[ωB97X-D3(BJ)] gaseous BFI, name: fluoroiodoboron: Hirshfeld charge on B = 0.14 e, Hirshfeld charge on F = -0.11 e, Hirshfeld charge on I = -0.02 e, Hirshfeld Nα − Nβ for the B atom = 0.71, Hirshfeld Nα − Nβ for the F atom = 0.08, Hirshfeld Nα − Nβ for the I atom = 0.21
[r2SCAN-D4//ωB97X-D3(BJ)] the reactant complex of the gas-phase ligand exchange Ru(C2H5)Cp(CO)2 + Al(CH3)3 → Ru(CH3)Cp(CO)2 + Al(C2H5)(CH3)2, singlet (remark: not checked against measurements): enthalpy relative to the separated reactants at 298 K = -15.6 kJ/mol
[r2SCAN ΔSCF] HfZrO4 (#7), Zr vacancy defect next to a F substitutional on O, polar orthorhombic phase, Hf and Zr in alternate (001) planes, charge -3, on the O site with 2 Zr at 2.04 to 2.16 Å and 1 Hf at 2.13 Å, atom: O with 2 Hf at 2.06 to 2.08 Å and 1 Zr at 2.12 Å, 2.3 Å from the defect (remark: such values missed their lab check): O 1s core-level shift relative to the same site in the perfect crystal = -1.24 eV, O 1s core-level shift with respect to the site-averaged pristine bulk value = -1.02 eV, initial-state contribution to the O 1s core-level shift relative to the same site in the perfect crystal = -1.20 eV, final-state contribution to the O 1s core-level shift relative to the same site in the perfect crystal = -0.04 eV
[optB88-vdW//rev-vdW-DF2] SiHF2_ads → SiF2_ads + H_ads on silicon-terminated NiSi2(111) (remark: not checked against measurements): reaction energy E_rxn, non-interacting separate adsorbates = 0.24 eV
[rev-vdW-DF2] elementary step *CH3O → *CH3 + *O on the Ni/Si-terminated (010) facet of NiSi in the cell setting with b < a < c (remark: this method missed its lab check): activation barrier relative to the adsorbed reactant = 1.39 eV
[hybrid DFT (HSE06)] Hf3Al3C5 (#194), after r2SCAN structural relaxation: vF (Fermi-surface average) = 10.0 ×10⁵ m/s
[LAK on r2SCAN geometries] a-In–Ga–Zn–O with cation ratio In:Ga:Zn = 4:2:3, Zn atom (bonded to 4 O; 3.28 Å from the defect) at an O vacancy holding two H (charge +2; as one H on metal and a hydroxyl; the missing O was bonded to 4 In; nearest metals In at 2.1 Å, In at 2.3 Å, In at 2.6 Å, In at 2.6 Å and In at 3.3 Å) (remark: such values missed their lab check; a learned potential made the glass): QCC C_Q for Zn-67 = -19.3 MHz
[r2SCAN with HSE06 band edges] baddeleyite (ZrO2), Co substitutional on Zr (remark: less sure for a partly filled d or f shell; a charge may not be stable; the carriers may be the host's own; the host's gap may be too narrow; this method missed its lab check): transition level ε(3+/2+) measured from the VBM = 0.30 eV, transition level ε(3+/2+) measured down from the CBM = 4.91 eV
[DFT (r2SCAN)] m-phase HfO2 (P21/c) containing scandium at 9.38% and phosphorus at 9.38% of all cations, cell and ions relaxed to zero stress, single Hf26Sc3P3O64 SQS cell (remark: not checked against measurements): mean electronic dielectric constant = 4.37
[rev-vdW-DF2] AlF adsorbed on IrAl(110) exposing both Al and Ir atoms (remark: this method missed its lab check): E_ads (negative if bound) = -3.17 eV, formation energy relative to Al(s), HF(g) and H2(g) = -3.12 eV
[ωB97M-V/C-PCM//B3LYP-D4] the aqueous cleavage of the Si-O bond of SiF3-OSi(OH)3 (a cluster model of SiO2) by water (helped by H3PO4), 3 further explicit waters, etchant at 1 mol/L, associative path (remark: this method missed its lab check; no saddle was found, so a constrained structure stands in for it): activation free energy from the separated reactants to the first transition state (Si–O bond formation) at 25 °C = 23.9 kJ/mol
[r2SCAN+rVV10] t-HfO2 (001) slab in vacuum (P42/nmc, 4 cation layers), indexed using lattice constants 3.6 × 3.6 × 5.2 Å, uncoated, variable-cell relaxation in plane, as-cut area basis (remark: not checked against measurements): energy of the uncleaved crystal above the bulk monoclinic phase (space group P21/c) = 127.8 meV per cation
[ωB97M-V//ωB97X-D3(BJ)] gas-phase dissociation NbCl4(NHMe)⁺ → NbCl3(NHMe) + Cl⁺ (remark: not checked against measurements; the ion is at best metastable): ΔE_diss(0 K) = 7.09 eV
[HSE06-D3(BJ) on r2SCAN+rVV10 geometries] an antiparallel bilayer of HfSe2 on GaSe in AbbA CbA stacking, sites lettered from the bottom, anions in capitals, strained to a common lattice (remark: not checked against measurements; sensitive to the layer spacing, which this method didn't relax): sliding energy relative to the AbbA BaC registry = -23.50 meV per unit cell
[r2SCAN+rVV10] bare Ru(0001), reaction HfCl4 → HfCl3* + Cl* at a full inhibitor layer of diethyl disulfide (bound by Et2S2 → 2 C2H5S*; 2.5 per nm²), less one molecule per cell,, 1.57 nm² cell (remark: not checked against measurements; the inhibitors move aside, over an unknown barrier): reaction energy with the products still adsorbed, referenced to the separated reactants = -3.00 eV
[HSE06 on r2SCAN geometries] amorphous In-Ga-Zn oxide (In:Ga:Zn = 2:1:1), O atom (bonded to 1 In, 2 Ga and 1 Zn; 3.52 Å from the defect) at interstitial H (charge +1; as a hydroxyl; nearest metals Zn at 2.5 Å, Ga at 2.5 Å, In at 2.6 Å, Ga at 2.7 Å and In at 2.8 Å) (remark: such values missed their lab check; a learned potential made the glass): ¹⁷O quadrupolar coupling constant C_Q = -3.85 MHz